Computed values

[PBE+U] MnTiO4 (I41md): density ρ = 4.53 g cm⁻³
[r²SCAN+rVV10] KBiPtHfO6 (R3): density ρ = 9.08 g cm⁻³, formation energy with respect to competing phases = 43 meV atom⁻¹, atomisation energy per atom = 5.31 eV per atom
[DFT-PBE] Lu2Pd4ZnSn (I41/amd): density ρ = 10.89 g cm⁻³, formation energy with respect to competing phases = 16 meV atom⁻¹, atomisation energy per atom = 4.23 eV per atom, Fermi-level density of states = 0.48 per eV per atom
[r²SCAN+U] Mn2VF6 (P42/m): density ρ = 2.48 g cm⁻³, formation energy with respect to competing phases = 81 meV atom⁻¹
[r²SCAN+U+rVV10] AgPdMoCl6 (P21212): density ρ = 4.32 g cm⁻³, formation energy with respect to competing phases = 59 meV atom⁻¹
[DFT-PBE] Gd5Ni3 (P63/mcm): density ρ = 8.62 g cm⁻³, formation energy with respect to competing phases = 54 meV atom⁻¹, atomisation energy per atom = 4.35 eV per atom, Fermi-level density of states = 1.07 per eV per atom
[DFT-r2SCAN] Ba2MnAs2 (Ibam): density ρ = 5.13 g cm⁻³, formation energy with respect to competing phases = -21 meV atom⁻¹, atomisation energy per atom = 3.80 eV per atom
[r²SCAN+rVV10] CsPdCl3 (Ibam): density ρ = 3.86 g cm⁻³, formation energy with respect to competing phases = 38 meV atom⁻¹, atomisation energy per atom = 3.22 eV per atom
[DFT-PBE] CrFeB (Ima2): density ρ = 7.38 g cm⁻³, formation energy with respect to competing phases = 10 meV atom⁻¹, atomisation energy per atom = 5.44 eV per atom, Fermi-level density of states = 0.61 per eV per atom
[DFT-r2SCAN] rubidium dichloroiodide (RbICl2) (Pa-3): density ρ = 3.25 g cm⁻³, formation energy with respect to competing phases = -46 meV atom⁻¹, atomisation energy per atom = 2.42 eV per atom
[DFT-r2SCAN] LaOs3BeB (P63/mmc): density ρ = 14.10 g cm⁻³, atomisation energy per atom = 6.51 eV per atom, Fermi-level density of states = 0.78 per eV per atom
[DFT-r2SCAN] SrHf3O4N2 (P1): density ρ = 8.97 g cm⁻³, formation energy with respect to competing phases = 81 meV atom⁻¹, atomisation energy per atom = 7.16 eV per atom
[DFT-PBE] Na2CoO3 (Cmc21): density ρ = 2.91 g cm⁻³, formation energy with respect to competing phases = 9 meV atom⁻¹, atomisation energy per atom = 4.02 eV per atom
[r²SCAN+rVV10] CuPdGaGeSe4 (I-4): density ρ = 5.81 g cm⁻³, formation energy with respect to competing phases = 174 meV atom⁻¹, atomisation energy per atom = 3.61 eV per atom, Fermi-level density of states = 0.02 per eV per atom
[DFT-r2SCAN] AgCr3V2S8 (Cm): density ρ = 4.07 g cm⁻³, atomisation energy per atom = 4.29 eV per atom, Fermi-level density of states = 0.147 per eV per atom
[DFT-r2SCAN] LaCdSi (P-6m2): density ρ = 6.14 g cm⁻³, formation energy with respect to competing phases = 65 meV atom⁻¹, atomisation energy per atom = 3.79 eV per atom, Fermi-level density of states = 0.55 per eV per atom
[DFT-r2SCAN] Mo4CoSiB2 (I4/mcm): density ρ = 8.56 g cm⁻³, atomisation energy per atom = 5.89 eV per atom, Fermi-level density of states = 0.669 per eV per atom
[DFT-r2SCAN] Ti2NbNi9 (R-3m): density ρ = 8.53 g cm⁻³, formation energy with respect to competing phases = 14 meV atom⁻¹, atomisation energy per atom = 5.20 eV per atom, Fermi-level density of states = 0.44 per eV per atom
[DFT-r2SCAN] sodium perchlorate (NaClO4) (I-42m): density ρ = 2.59 g cm⁻³, formation energy with respect to competing phases = 70 meV atom⁻¹, atomisation energy per atom = 2.94 eV per atom [observed: NaClO4 (Cmcm): density 2.52 g/cm³ (298 K), cohesive energy 2.818 eV per atom]
[DFT-r2SCAN] V2Ru (I4/mmm): density ρ = 8.52 g cm⁻³, atomisation energy per atom = 5.59 eV per atom, Fermi-level density of states = 0.67 per eV per atom
[DFT-r2SCAN] Li3B5O9 (C2): density ρ = 1.77 g cm⁻³, formation energy with respect to competing phases = 72 meV atom⁻¹, atomisation energy per atom = 6.11 eV per atom
[DFT-PBE] V3B2S2 (P-3m1): density ρ = 5.22 g cm⁻³, formation energy with respect to competing phases = 105 meV atom⁻¹, atomisation energy per atom = 5.79 eV per atom, Fermi-level density of states = 0.62 per eV per atom
[DFT-r2SCAN] GdNiSn (Pnma): density ρ = 8.98 g cm⁻³, formation energy with respect to competing phases = -40 meV atom⁻¹, atomisation energy per atom = 4.63 eV per atom, Fermi-level density of states = 0.57 per eV per atom
[DFT-r2SCAN] BaTcO3 (Pm-3m): density ρ = 7.17 g cm⁻³, atomisation energy per atom = 5.78 eV per atom
[r²SCAN+rVV10] CoSiTe3 (R-3): density ρ = 6.15 g cm⁻³, formation energy with respect to competing phases = 86 meV atom⁻¹, atomisation energy per atom = 3.58 eV per atom
[DFT-r2SCAN] Zn7In11Ge7P25 (P1): density ρ = 4.47 g cm⁻³, formation energy with respect to competing phases = 20 meV atom⁻¹, atomisation energy per atom = 3.28 eV per atom
[DFT-r2SCAN] YZrCu2Al (P42/mnm): density ρ = 6.04 g cm⁻³, formation energy with respect to competing phases = 57 meV atom⁻¹, atomisation energy per atom = 4.56 eV per atom, Fermi-level density of states = 0.40 per eV per atom
[DFT-PBE] BaGd2CoO5 (Immm): density ρ = 7.62 g cm⁻³, formation energy with respect to competing phases = 62 meV atom⁻¹, atomisation energy per atom = 5.98 eV per atom, Fermi-level density of states = 0.24 per eV per atom
[DFT-r2SCAN] KCl3 (P4/mmm): density ρ = 1.63 g cm⁻³, atomisation energy per atom = 2.33 eV per atom
[DFT-PBE] Cs3MoF6 (P21/c): density ρ = 4.34 g cm⁻³, formation energy with respect to competing phases = 8 meV atom⁻¹, atomisation energy per atom = 4.16 eV per atom
[DFT-r2SCAN] AlRuO4 (I41md): density ρ = 5.44 g cm⁻³, formation energy with respect to competing phases = -11 meV atom⁻¹, atomisation energy per atom = 5.53 eV per atom
[r²SCAN+rVV10] sodium tetrafluoroaurate (NaAuF4) (I4/mcm): density ρ = 6.15 g cm⁻³, formation energy with respect to competing phases = -104 meV atom⁻¹, atomisation energy per atom = 3.34 eV per atom [observed: density 5.88 g/cm³ (KBrF4 type, powder, X-ray density)]